LAK on r2SCAN geometries run on amorphous In-Ga-O with In:Ga = 2:1, In atom (bonded to 6 O at 2.06 to 2.44 Å), quenched sample no. 7, free of defects (remark: such values missed their lab check, which had only other elements; a learned potential made the glass) finished: quadrupole coupling C_Q of ¹¹⁵In = -182 MHz
LAK on r2SCAN geometries run on amorphous In-Zn oxide (In:Zn = 2:1), In atom (bonded to 6 O at 2.12 to 2.30 Å) (the higher in coupling of 2 such), defect-free, quenched sample 8 (remark: such values missed their lab check, which had only other elements; a learned potential made the glass) finished: quadrupole coupling C_Q of ¹¹⁵In = 188 MHz
LAK on r2SCAN geometries run on amorphous In-Zn-O with In:Zn = 5:1, In atom (bonded to 5 O; to 6 O without the defect; 2.26 Å from the defect) at an O vacancy (charge +2; the missing O was bonded to 3 In and 1 Zn; nearest metals Zn at 1.3 Å, In at 2.3 Å, In at 2.4 Å, In at 2.9 Å and Zn at 3.2 Å) (remark: such values missed their lab check, which had only other elements; a learned potential made the glass; includes a lasting rearrangement of the glass) finished: quadrupole coupling C_Q of ¹¹⁵In = 193 MHz